First-principles data

compound	system	theory	remark	cell length a [Å]	lattice parameter b [Å]	lattice constant c [Å]	volume per formula unit [Å^3]	mean metal–anion–metal bridging angle between octahedra [deg]	max(abs(α − 90°), abs(β − 90°), abs(γ − 90°)) [deg]
perovskite SrTiO3 with 2 substitutional Y_Ti and 1 V_O in 8 formula units	lowest-energy configuration found, zero stress, space group P1, pseudocubic axes with a ≤ b ≤ c	PBEsol	not checked against measurements	3.972	3.978	4.054	64.07	159.9	0.2